1. Al₂VSi₂O₈ in P3̄: r2SCAN+U net magnetization 0.00 μB per atom
2. Ag2ScSbO5 in Imm2: r2SCAN+rVV10 net magnetization 0.00 μB per atom
3. ZrCoPd2 in Cm: DFT (r2SCAN) (remark: the magnetic order is undecided) net magnetization 0.00 μB per atom
4. MgZnBeO₃ in P1: DFT (r2SCAN) net magnetization 0.00 μB per atom
5. BaGa₅Si₃ in Cm: DFT (r2SCAN) net magnetization 0.00 μB per atom
6. Zr₃MoN₆ in P2₁/m: DFT (r2SCAN) net magnetization 0.00 μB per atom
7. MnInAs in P4/nmm: DFT (r2SCAN) net magnetization 0.00 μB per atom
8. Bi₂Ni₂S₅ in P6₃/mmc: r2SCAN+rVV10 net magnetization 0.00 μB per atom
9. Sr2YPSe6 in P21: DFT (r2SCAN) net magnetization 0.00 μB per atom
10. Mn₂NF in P4/nmm: DFT (r2SCAN) net magnetization 0.00 μB per atom
11. MgZn₃S₄ in R3̄m: DFT (r2SCAN) net magnetization 0.00 μB per atom
12. YPt4In in Cmmm: DFT (r2SCAN) net magnetization 0.00 μB per atom
13. AgInO(AsO4) in P-1: r2SCAN+rVV10 net magnetization 0.00 μB per atom
14. YVS3 in C2/m: r2SCAN+rVV10 (remark: the magnetic order is undecided) net magnetization 0.40 μB per atom
15. HfZn₃ in Pm3̄m: DFT (r2SCAN) net magnetization 0.00 μB per atom
16. MgV2B6 in P63/mmc: DFT (PBEsol) net magnetization 0.00 μB per atom